{"compound": "SrMg5Pd2(010) slab", "space_group": "Immm", "system": "12.2 Å film", "method": "r²SCAN", "surface formation energy [J m-2]": 0.78}
{"compound": "Zr4GaPN2", "space_group": "P-6m2", "system": "(11-20) surface, 5.0 Å film", "method": "GGA-PBEsol", "surface formation energy [J m-2]": 1.97}
{"compound": "Pd8SbSe2(100) slab", "space_group": "C2/m", "system": "13.9 Å film", "method": "PET-MAD-S 1.6 (machine-learned potential)", "surface formation energy [J m-2]": 0.68}
{"compound": "MgB2S4(100) slab", "space_group": "I4/m", "system": "13.5 Å film", "method": "MACE-MPA-0 (machine-learned potential)", "surface formation energy [J m-2]": 0.39}
{"compound": "CoNi(001) slab", "space_group": "Pnma", "system": "9.9 Å film", "method": "r2SCAN+rVV10", "remark": "doubtful: it includes the strain energy of another functional's geometry", "surface formation energy [J m-2]": 3.07}
{"compound": "Ba2InO3Br(100) slab", "space_group": "P4/nmm", "system": "4.2 Å film", "method": "r²SCAN", "surface formation energy [J m-2]": 0.66}
{"compound": "MnPt3(0001) slab", "space_group": "P6_3/mmc", "system": "4.5 Å film", "method": "r²SCAN", "surface formation energy [J m-2]": 1.59}
{"compound": "Ti5Se4(001) slab", "space_group": "I4/m", "system": "5.1 Å film", "method": "GGA-PBEsol", "surface formation energy [J m-2]": 1.43}
{"compound": "CuGa2AsTe2(100) slab", "space_group": "I-4m2", "system": "8.3 Å film", "method": "WC", "remark": "doubtful: it includes the strain energy of another functional's geometry", "surface formation energy [J m-2]": 0.56}
{"compound": "Zr5C4(10-11) slab", "space_group": "R-3m", "system": "11.5 Å film", "method": "GGA-PBEsol", "surface formation energy [J m-2]": 3.32}
{"compound": "FrCuO2(100) slab", "space_group": "Cmcm", "system": "11.0 Å film", "method": "HSE", "surface formation energy [J m-2]": 0.15}
{"compound": "Hf2Nb2CN2", "space_group": "Imm2", "system": "(010) surface, 11.1 Å film", "method": "r²SCAN", "surface formation energy [J m-2]": 1.78}